Calculated properties

1. Mg2PtPd (P4/mmm): DFT (PBEsol) minimum optical phonon frequency ω_min at the Γ point (imaginary modes negative) 96.11 1/cm, ab-plane electron-phonon resistivity at room temperature 3.303 μΩ-cm, 300 K lattice-scattering resistivity along c 2.311 μΩ-cm, electron-phonon coupling strength λ 0.120, conduction-electron mean free path at room temperature 45.16 nm
2. LaNiSi (I41md): r2SCAN meta-GGA density of states within about 0.2 eV of the Fermi energy 0.745 states/eV per atom
3. MgZn4HgSe4Te2 (Cm): sX-LDA (remark: doubtful: it includes the strain energy of another functional's geometry) ΔE_mix vs. P31m MgZn5Se4Te2 and P31m MgHg5Se4Te2 5.584 meV atom⁻¹
4. β-strontium cyanamide, strained +5.4% in shear between [11-20] and [0001]: HSE06 hybrid DFT calculated min. direct gap 5.382 eV, E_strained − E_unstrained 1.165 meV atom⁻¹, shear component of the stress tensor 0.480 GPa
5. MgYAuGa (F-43m), +1% uniaxial strain along [110]: TM (remark: doubtful: the cell may not be fully relaxed) E_strained − E_unstrained 0.715 meV atom⁻¹, tension-positive uniaxial stress 1.139 GPa
6. BaMgHg2Al2 (P-3m1): HSE06 hybrid DFT density of states within about 0.2 eV of the Fermi energy 0.368 states/eV per atom
7. LaHgBiO (P4/nmm): HSE06 hybrid DFT (remark: without LO-TO splitting) highest-frequency Γ mode without LO–TO splitting 338 1/cm
8. LaAs2O4Br (P4/mmm): DFT (PBEsol) (remark: doubtful) average high-frequency dielectric constant 9.116, n_∞ (orientational average) 3.019
9. La2Co2AlSi (P4mm): r2SCAN+rVV10 volume 20 Å³/atom
10. Mn2CoGe (F-43m): DFT (PBEsol) (remark: doubtful) density of states within about 0.2 eV of the Fermi energy 0.831 states/eV per atom, average Fermi velocity 1.247 10⁵ m/s, spin polarisation of the electronic states near the Fermi level 97.40 %, largest on-site spin moment 2.640 Bohr magnetons
11. platinum trifluoride (R-3c): RPA@r2SCAN formation energy per atom -1.0 eV per atom
12. CdZn2STe2 (I-4m2), -1.5% uniaxial strain along [001]: HSE06 hybrid DFT volume 28 Å³/atom
13. Pd2Ga2Ge (P-3m1): DFT (PBEsol) formation energy per atom -0.4 eV per atom
14. Ge5Si3 (Cm): GFN1-xTB (tight binding) minimum optical phonon frequency ω_min at the Γ point (imaginary modes negative) 58.82 1/cm
15. Ta3MoAs4 (C2): PET-OMAD-S (machine-learned potential) VRH shear modulus G 88.86 GPa, Young's modulus (Voigt–Reuss–Hill average) 229.1 GPa, Poisson's ratio (Hill) 0.289, longitudinal wave velocity of the polycrystalline aggregate 5.076 km s⁻¹, shear sound speed (polycrystalline) 2.765 km s⁻¹, Debye temperature from elastic constants 358.8 K
16. Na4CuNCl2 (Immm): r2SCAN meta-GGA minimum optical phonon frequency ω_min at the Γ point (imaginary modes negative) 70.77 1/cm